DFT results

r2SCAN gives V diffusion along the Σ7 (21-30)[0001] symmetric tilt grain boundary in hcp Ru (remark: this method missed its lab check; may depend on the cell's width) a migration barrier of the V interstitial or interstitialcy (along [4-510]) of 3.35 eV.